Simulation summary

[r2SCAN ΔSCF on r2SCAN+rVV10 geometries] bare (001) surface of monoclinic HfO2, surface Hf atom (bonded to 6 O, and to Cl of the adsorbate; 1.1 Å below the adsorbate-free surface's top heavy atom) beside reacted AlCl3 (split into AlCl2 (on Hf and O) and Cl (on Hf)), surface coverage 0.95 nm⁻² (remark: its lab check passed, but had no case like this; the surface is metastable, as it has a lower form; other products may be lower; less sure for a transition metal in a compound): binding energy offset of the hafnium 4f7/2 photoemission peak from the substrate's own peak = 0.15 eV, Hf 4f7/2 core-level shift excluding final-state screening, relative to the same line of the substrate = 0.05 eV, Hf 4f7/2 core-level shift from the substrate line (final-state part only) = 0.10 eV
[LAK on r2SCAN geometries] non-crystalline In-Zn oxide of metal composition In:Zn = 1:3, O atom (bonded to 4 Zn; 2.61 Å from the defect) at an O vacancy with one H 2.5 Å away (charge -1; as H on metal; the missing O was bonded to 1 In and 3 Zn; the metals nearest to the vacant site are Zn at 1.5 Å, Zn at 1.7 Å, In at 2.1 Å, Zn at 2.1 Å and Zn at 3.1 Å) (remark: such values missed their lab check; a learned potential made the glass; it may ionize in a larger cell; metals trap two of the electrons, and in HSE06 such forms are almost never as stable as charge +1): electric quadrupole coupling constant C_Q of the O-17 nucleus = 1.59 MHz
[r2SCAN meta-GGA] RuTi (Pm-3m), La migration by the vacancy mechanism, on Ti's site, paired with a vacancy of Ti (remark: not checked against measurements): solute–vacancy binding energy (positive = attractive) = 0.82 eV
[RPBE] Ni, complex formed by the vacancy and a substitutional Sn dopant, minimum-energy geometry along the jump path (remark: this method missed its lab check): P_min, lowest principal value of the elastic dipole tensor P_ij (P > 0 for expansion) = 2.9 eV, P_2, elastic dipole tensor eigenvalue with P_1 ≤ P_2 ≤ P_3 (positive for expansion) = 6.1 eV, P_1 (elastic dipole principal values ordered P_1 ≥ P_2 ≥ P_3, positive for dilatation of the crystal) = 7.0 eV
[GGA-PBEsol] single Al atom adsorbed at the B step edge (triangular microfacet) of Ru(0001): adsorption energy difference between the foot of the step and the terrace (step minus terrace, negative if the step is favored) = -0.801 eV
[LAK on r2SCAN geometries] a-In–Ga–Zn–O with cation ratio In:Ga:Zn = 2:1:2, O atom (bonded to 2 In and 2 Zn; 3.37 Å from the defect) at an O vacancy holding one H (charge +1; as H on metal; the missing O was bonded to 1 Ga and 3 Zn; nearest metals Zn at 2.0 Å, Zn at 2.2 Å, Ga at 2.3 Å, Zn at 2.7 Å and Zn at 3.3 Å) (remark: such values missed their lab check; a learned potential made the glass): electric quadrupole coupling constant C_Q of the O-17 nucleus = -1.13 MHz
[harmonic transition-state theory on RPBE//rev-vdW-DF2] reaction Hf(MeCp)2* → Hf(MeCp)* + (MeCp)* on Si-terminated HfSi(210) (axes b < c < a): log10 of the forward rate constant in s⁻¹ at 200 °C = 7.6, log10 of the forward rate constant in s⁻¹ at 300 °C = 8.6, log10 of the forward rate constant in s⁻¹ at 400 °C = 9.3, log10 of the site-normalized backward rate constant in s⁻¹ at unit coverages, 300 °C = 3.1
[r2SCAN ΔSCF on r2SCAN+rVV10 geometries] amorphous Ta2O5 bearing 4.7 OH groups per square nanometer, Cl atom (bonded to Mo; accepting an H bond from O; Cl-Mo 2.36 Å) of intact adsorbed MoO2Cl2, surface coverage 0.79 nm⁻² (remark: not checked against measurements; one small patch, and a learned potential made the glass; the surface is metastable, as it has a lower form): Cl 2p3/2 XPS chemical shift referenced to the Cl atom bonded to Mo in the free MoO2Cl2 molecule = -3.18 eV, Cl 2p3/2 binding-energy shift excluding final-state relaxation, relative to Cl bound to Mo in gaseous MoO2Cl2 = -1.85 eV, screening contribution to the Cl 2p3/2 binding energy shift with respect to Cl bound to Mo in gaseous MoO2Cl2 = -1.33 eV
[r2SCAN meta-GGA] amorphous InGaZnO4 of low density (4.75 g/cm³), O atom (neighbours Ga at 1.84 Å (which has 4 O), In at 2.17 Å (6 O), In at 2.19 Å (3 O); 2.91 Å from the defect) at an O vacancy holding one H (charge 0; as H on metal; the missing O was bonded to 2 In and 1 Zn; nearest metals In at 2.1 Å, Zn at 2.2 Å, In at 2.4 Å, Ga at 3.1 Å and Ga at 3.8 Å) (remark: a learned potential made the glass; it may ionize in a larger cell; this form is never the stable one in HSE06): N_s↑ − N_s↓ in the atom's PAW sphere = 0.013 electrons, on-site p spin magnetisation within the PAW radius = 0.040 electrons
[r2SCAN ΔSCF on r2SCAN+rVV10 geometries] hydroxyl-terminated α-Al2O3(0001) at a bridging OH coverage of 15.3 nm⁻², C atom (bonded to H and 2 C; one of 7 alike) of intact adsorbed MgCp2, surface coverage 0.73 nm⁻² (remark: its lab check passed, but had no case like this; partly dissociated, with a bond stretched by over 18%): C 1s binding energy (referenced to the vacuum level of the adsorbate-free surface, calibrated to one measured line) = 286.93 eV
[HSE06 on r2SCAN+rVV10 geometries] Pca2₁ HfO2:N (3.12% anion-site substitution, 1.56% of O sites vacant for charge compensation), Hf32O61N2 supercell in its lowest-energy orientation, clamped to the -2% biaxially strained (001) plane of the polar phase (remark: not checked against measurements): theoretical energy band gap (counting any defect levels) = 4.88 eV
[optB88-vdW//rev-vdW-DF2] adsorbed Mo(C6H6)(CO)3 on Mo(110) with preadsorbed O at 9.1 atoms/nm², surface cell area 1.75 nm² (remark: the same calculation in rev-vdW-DF2 missed its lab check on clean surfaces; it may split as it lands): weakening of adsorption relative to the clean surface (positive if weaker) = 0.91 eV